Simulation summary

Within PBEsol+DMFT, MoWO5 (No. 38) is found to have a maximum PM-phase persistent d-shell moment of 0.321 μB, a highest instantaneous on-site magnetic moment of the d electrons of 1.663 μB and an effective mass enhancement of 1.246.
HfNb2N (No. 129) (+3% equibiaxial strain in (001)) was studied in PET-MAD-S 1.6 (machine-learned potential), where its mean atomic volume equals 15.4 Å^3/atom.
CuPt (No. 51) was studied in HISS, where its calculated E_gap equals 0.00 eV.
PtAl4Si (R-3m) was studied in PET-OMAD-S (machine-learned potential), where its softest optical mode frequency at q = 0 (negative if unstable) equals 87.22 cm⁻¹.
Within PBEsol, Ba2AgCu2 (No. 166) (remark: doubtful) is found to have a density of states within about 0.2 eV of the Fermi energy of 0.704 states/eV per atom.
Cu3ZnGa2 (No. 123) was studied in PBEsol, where its softest optical mode frequency at q = 0 (negative if unstable) equals 83.42 cm⁻¹.
AlPd3 (No. 221) was studied in LDA+SOC, where its density of states within about 0.2 eV of the Fermi energy equals 0.793 states/eV per atom and its mean magnitude of the group velocity on the Fermi surface equals 3.480 10⁵ m/s.
PtIr3Ge2Si2 (No. 38) was studied in HISS+SOC, where its calculated E_gap equals 0.00 eV.
Within r2SCAN, La6ZnGaIn4 (No. 139) is found to have a ΔE_f of -0.59 eV atom⁻¹.
ordered Mg0.5Hg0.5S (No. 156) (uniaxial [1-100] strain of +0.75%) was studied in HSE06, where its mean atomic volume equals 24.4 Å^3/atom.
Within OFR2, hexagonal CoNiP (P-62m) (remark: doubtful: it includes the strain energy of another functional's geometry) is found to have a ΔE_f of -0.48 eV atom⁻¹.
Within rMS-RPBEl, Hf2WPt (Fm-3m) is found to have a density of states within about 0.2 eV of the Fermi energy of 0.264 states/eV per atom and a mean magnitude of the group velocity on the Fermi surface of 4.309 10⁵ m/s.
Within PET-OMAD-S (machine-learned potential), 2H-SiC is found to have a softest optical mode frequency at q = 0 (negative if unstable) of 258.5 cm⁻¹.
Ni4HgSb (C2/m) was studied in HSE06 (remark: without LO-TO splitting), where its ω_max(Γ) equals 232 cm⁻¹.
Within r2SCAN, ordered PbS0.6Te0.4 (No. 119) is found to have a mean atomic volume of 36.1 Å^3/atom.
NbPt2 (No. 71) was studied in HSE06 (remark: without LO-TO splitting), where its ω_max(Γ) equals 200 cm⁻¹.
AlB2P2As (No. 44) (at a pressure of 2.5 GPa) was studied in PBEsol, where its mean atomic volume equals 14.6 Å^3/atom.
MgBi2HfO6 (No. 146) was studied in HSE06, where its mean atomic volume equals 13.7 Å^3/atom.
Within LDA, HfZrC (No. 156) is found to have a calculated E_gap of 0.00 eV.
ScBi2AsSe4Te2 (No. 8) was studied in rVV10, where its mean atomic volume equals 29.2 Å^3/atom.
BaO2 (Immm) was studied in PBEsol, where its mean electronic dielectric constant ε_∞ equals 3.529 and its zero-frequency electronic refractive index (directional average) equals 1.878. Experimentally, BaO2 (I4/mmm) has a refractive index of 1.85 (at 589 nm, greatest principal value).
YAgS2 (No. 10) was studied in PBEsol, where its ΔE_f equals -1.38 eV atom⁻¹.
ScZrRuZn (No. 216) was studied in PBEsol (remark: doubtful), where its mean magnitude of the group velocity on the Fermi surface equals 3.615 10⁵ m/s.
Within PBEsol, chalcopyrite-type ZnSnP2 (+1% equibiaxial strain in (001)) is found to have an out-of-plane strain normal to (001) of -0.995 %.